Calculated properties

formula, space group, case, theory, result
Au₂CsP, #63, "(010)-oriented surface, film thickness 14.4 Å", r2SCAN meta-GGA, electron affinity 2.0 eV
Ni₄Zr₃As₂Sb₂, #121, -, SevenNet-0 (machine-learned potential), bulk modulus 117 GPa
CrAl2, I41/amd, "(001) surface, 5.8 Å film", DFT (PBEsol), density of states within about 0.2 eV of the Fermi level 0.791 states/eV per atom; spin polarisation near the Fermi level 7.74 %; largest spin moment on one atom 2.609 μB
MoTi₃C₄, #166, "(112̄0)-oriented surface, film thickness 4.6 Å", HSE06 hybrid DFT, theoretical band gap 0.0 eV
Bi₂Mg₂RbCs, #99, -, r2SCAN+D4, theoretical widest gap near the Fermi level 0.867 eV; theoretical gap between filled and empty levels 0.867 eV
InAu₂Ni, #123, "neutral In_Ni, simulation box of 32 atoms", r2SCAN meta-GGA, density of states within about 0.4 eV of the Fermi level 0.462 states/eV per atom
SrSb₂, #11, "(010)-oriented surface, film thickness 13.0 Å", DFT (PBEsol), mean distance to the nearest neighbour 3.008 Å; distance between the film's outermost nuclei 11.19 Å; shortest distance between two atoms 2.817 Å
HgPb₂O₂Cl₂, #12, "(010)-oriented surface, film thickness 5.8 Å", r2SCAN meta-GGA, mean distance to the nearest neighbour 2.352 Å; distance between the film's outermost nuclei 4.132 Å; shortest distance between two atoms 1.999 Å